Computed values

formula & symmetry & case & method & result & experimental value \\
\hline
Na3VSSe3 & R3m & - & DFT (r2SCAN) & elastic constant C33 11.87 GPa; elastic constant C44 6.40 GPa; Poisson's ratio (Hill average) 0.335; longitudinal speed of sound in a polycrystal 2.595 km/s; transverse speed of sound in a polycrystal 1.292 km/s; elastic Debye temperature 123.5 K & - \\
Os$_4$Au$_5$ intermetallic & I4/mmm & - & DFT (PBEsol) & elastic constant C33 388.3 GPa; elastic constant C44 112.3 GPa; Poisson's ratio (Hill average) 0.348; longitudinal speed of sound in a polycrystal 4.134 km/s; transverse speed of sound in a polycrystal 1.997 km/s; elastic Debye temperature 267.1 K & - \\
YZr$_3$N$_4$ (yttrium zirconium nitride) & P6$_3$/mmc & - & DFT (PBEsol) & elastic constant C33 431.8 GPa; elastic constant C44 164.0 GPa; Poisson's ratio (Hill average) 0.238; longitudinal speed of sound in a polycrystal 7.919 km/s; transverse speed of sound in a polycrystal 4.644 km/s; elastic Debye temperature 664.0 K & - \\
Ba$_2$TiRuO$_6$ (barium titanium ruthenium oxide) & P4/mmm & - & DFT (PBEsol) & elastic constant C33 329.1 GPa; elastic constant C44 109.0 GPa; Poisson's ratio (Hill average) 0.267; longitudinal speed of sound in a polycrystal 6.826 km/s; transverse speed of sound in a polycrystal 3.848 km/s; elastic Debye temperature 549.8 K & - \\
Hf$_2$MnIr$_2$NiAl$_2$ & P$\bar{4}$m2 & with the lattice vectors of Ti$_2$MnIr$_2$NiAl$_2$ & DFT (r2SCAN) & elastic constant C33 399.0 GPa; elastic constant C44 136.0 GPa; Poisson's ratio (Hill average) 0.338; longitudinal speed of sound in a polycrystal 5.676 km/s; transverse speed of sound in a polycrystal 2.811 km/s; elastic Debye temperature 395.8 K & - \\
cadmium(II) selenide (CdSe) & P6$_3$/mmc & initialized in the C2/m phase & r2SCAN+D3(BJ) & elastic constant C33 75.64 GPa; elastic constant C44 17.99 GPa; energy relative to the NiAs type structure -12.05 meV/atom; Poisson's ratio (Hill average) 0.382 & CdSe (P63mc): Poisson's ratio = 0.37 \\
Y$_4$AlS$_3$ (yttrium aluminum sulfide) & I4/mmm & with the lattice vectors of Y$_4$InS$_3$ & hybrid DFT (HSE06) & elastic constant C33 173.4 GPa; elastic constant C44 36.05 GPa; Poisson's ratio (Hill average) 0.217; longitudinal speed of sound in a polycrystal 5.594 km/s; transverse speed of sound in a polycrystal 3.363 km/s; elastic Debye temperature 387.7 K & - \\
Ta$_8$Cr intermetallic & I4/mmm & - & DFT (r2SCAN) & elastic constant C33 300.7 GPa; elastic constant C44 62.73 GPa; Poisson's ratio (Hill average) 0.358; longitudinal speed of sound in a polycrystal 4.271 km/s; transverse speed of sound in a polycrystal 2.006 km/s; elastic Debye temperature 259.8 K & - \\
Ta$_8$N (tantalum nitride) & P4$_2$/mnm & - & DFT (PBEsol) & elastic constant C33 326.2 GPa; elastic constant C44 89.98 GPa; Poisson's ratio (Hill average) 0.340; longitudinal speed of sound in a polycrystal 4.533 km/s; transverse speed of sound in a polycrystal 2.234 km/s; elastic Debye temperature 294.5 K & - \\
CsNO2 & P3121 & - & DFT (r2SCAN) & elastic constant C33 31.00 GPa; elastic constant C44 5.67 GPa; Poisson's ratio (Hill average) 0.328; longitudinal speed of sound in a polycrystal 2.791 km/s; transverse speed of sound in a polycrystal 1.412 km/s; elastic Debye temperature 173.7 K & - \\
TlSe-type thallium indium sulfide & - & - & DFT (PBEsol) & elastic constant C33 97.92 GPa; elastic constant C44 11.28 GPa; Poisson's ratio (Hill average) 0.299; longitudinal speed of sound in a polycrystal 2.877 km/s; transverse speed of sound in a polycrystal 1.539 km/s; elastic Debye temperature 175.6 K & - \\
LaIr$_2$Al$_2$ intermetallic & I4/mmm & - & DFT (r2SCAN) & elastic constant C33 170.4 GPa; elastic constant C44 51.37 GPa; Poisson's ratio (Hill average) 0.289; longitudinal speed of sound in a polycrystal 4.434 km/s; transverse speed of sound in a polycrystal 2.415 km/s; elastic Debye temperature 300.1 K & - \\